Simulation summary

When antipolar orthorhombic (Pbca) ZrO2 (clamped to the polar phase's (111) plane at -3% biaxial strain, in its own lowest orientation) is calculated with r²SCAN+rVV10, the mean Bader charge of Zr is 2.68 e and the mean Bader charge of O is -1.34 e.